Computed values

* wurtzite aluminum nitride (P6_3mc, hexagonal), Se_N, net magnetization 0 μB (q = +1), 1 μB (q = 0): HISS + one-dimensional multiphonon theory with HSE06 coupling (remark: from an extrapolated curve; near or past the s-wave limit, so it only shows fast capture; such values missed their lab check badly, and real capture can be far faster) electron capture cross-section σ_n at room temperature via direct multiphonon emission, defect charge q = +1 before capture 3.9e-13 cm²
* clean GaAs(110) surface with an adsorbed In_6 cluster, lowest-energy geometry found, no chemical reaction with the support: r2SCAN+rVV10 (remark: this method missed its lab check; the flat form isn't level) average adatom–adatom binding energy per atom of the cluster, isolated-adatom reference (positive = attractive) 0.39 eV, average energy per atom needed to remove all atoms of the cluster from the surface to vacuum as free atoms 2.47 eV, binding energy relative to separate adsorbed clusters of 4 and 2 atoms (positive if bound) 1.00 eV, binding energy relative to separate adsorbed clusters of 3 and 3 atoms (positive if bound) 1.01 eV
* indium phosphide (InP) (P6_3mc, hexagonal), wurtzite, uniaxial tension along [0001], all other stress components relaxed: DFT (PBEsol) (remark: not checked against measurements) engineering tensile strain at peak stress 16.7 %
* palladium silicide (Pd2Si) (P-62m, hexagonal), Cl_i, p(HCl) = p(H2) = 1 bar, assuming no compound formation: RPBE on rescaled r2SCAN geometries (remark: not checked against measurements) common logarithm of the equilibrium Cl-to-host atom ratio in solid solution at 100 °C -50.0, common logarithm of the equilibrium Cl-to-host atom ratio in solid solution at 400 °C -30.0, common logarithm of the equilibrium Cl-to-host atom ratio in solid solution at 800 °C -20.7